DFT results

| compound | case | theory | remark | initial-state O 1s binding-energy shift (relative to its element's mean in the defect-free film) [eV] | initial-state O 1s binding-energy shift (relative to the same atom without the defect) [eV] |
|---|---|---|---|---|---|
| amorphous InGaZnO4 (cooled at 270 K/ps) | O atom (bonded to 2 In and 2 Zn; 3.82 Å from the defect) at interstitial H (charge +1; as a hydroxyl; nearest metals Ga at 2.5 Å, In at 2.7 Å, Zn at 3.0 Å, In at 3.2 Å and Ga at 3.6 Å) | DFT (r2SCAN) | not checked against measurements; a learned potential made the glass; without the cell's charged background, about 0.2 eV higher per unit of positive charge; with the core hole its sign may differ | 0.38 | 0.34 |
| non-crystalline In–Ga–Zn oxide with [In]:[Ga]:[Zn] = 3:1:1 | O atom (bonded to 2 In and 1 Ga; 3.23 Å from the defect) at interstitial H (charge +1; as a hydroxyl; nearest metals In at 2.4 Å, In at 2.8 Å, Zn at 2.8 Å, In at 2.8 Å and In at 2.9 Å) | DFT (r2SCAN) | not checked against measurements; a learned potential made the glass; without the cell's charged background, about 0.2 eV higher per unit of positive charge; with the core hole its sign may differ | 0.00 | -0.04 |
| non-crystalline In–Ga–Zn oxide with [In]:[Ga]:[Zn] = 1:3:2 | O atom (bonded to 3 In and 1 Ga; 3.72 Å from the defect) at an O vacancy holding one H (charge -1; as H on metal; the missing O was bonded to 1 In and 3 Ga; nearest metals Ga at 1.8 Å, Ga at 2.2 Å, In at 2.2 Å, Ga at 2.4 Å and Ga at 3.0 Å) | DFT (r2SCAN) | not checked against measurements; a learned potential made the glass; metals trap two of the electrons, and in HSE06 such forms are almost never as stable as charge +1; includes a lasting rearrangement of the glass; without the cell's charged background, about 0.2 eV higher per unit of positive charge; with the core hole its sign may differ | -0.10 | -0.30 |
| non-crystalline In–Ga–Zn oxide with [In]:[Ga]:[Zn] = 2:1:2 | O atom (bonded to 3 In and 1 Zn; 2.45 Å from the defect) at an O vacancy holding one H (charge +1; as H on metal; the missing O was bonded to 2 In and 2 Zn; nearest metals In at 2.1 Å, In at 2.3 Å, Zn at 2.5 Å, Zn at 3.1 Å and In at 3.7 Å) | DFT (r2SCAN) | not checked against measurements; a learned potential made the glass; without the cell's charged background, about 0.2 eV higher per unit of positive charge; with the core hole its sign may differ | 0.26 | 0.16 |
| amorphous In-Ga-Zn oxide (In:Ga:Zn = 2:1:1) | O atom (bonded to 1 In, 1 Ga and 1 Zn; 2.67 Å from the defect) at interstitial H (charge -1; as a hydroxyl; nearest metals Ga at 2.4 Å, In at 2.7 Å, In at 2.9 Å, Zn at 2.9 Å and In at 3.1 Å) | DFT (r2SCAN) | not checked against measurements; a learned potential made the glass; the structure isn't a minimum in HSE06; it may ionize in a larger cell; metals trap two of the electrons, and in HSE06 such forms are almost never as stable as charge +1; includes a lasting rearrangement of the glass; without the cell's charged background, about 0.2 eV higher per unit of positive charge; with the core hole its sign may differ | -0.47 | -0.35 |
| non-crystalline In-Ga oxide of metal composition In:Ga = 3:1 | O atom (bonded to 4 In; 3.56 Å from the defect) at interstitial H (charge +1; as a hydroxyl; nearest metals In at 2.5 Å, In at 2.6 Å, In at 2.8 Å, In at 2.9 Å and In at 2.9 Å) | DFT (r2SCAN) | not checked against measurements; a learned potential made the glass; without the cell's charged background, about 0.2 eV higher per unit of positive charge; with the core hole its sign may differ | 0.53 | 0.31 |